| compound | symmetry | method | E_form [eV per atom] |
|---|---|---|---|
| PdNi2Sc5 | I4/mcm | r²SCAN | -0.47 |
| SnAg2GeTe4 | Fmm2 | r²SCAN+rVV10 | -0.06 |
| UInNa2Cl8 | P2/m | r²SCAN+U | -1.88 |
| Rb2TeSe2 | Cmc21 | r²SCAN+rVV10 | -0.99 |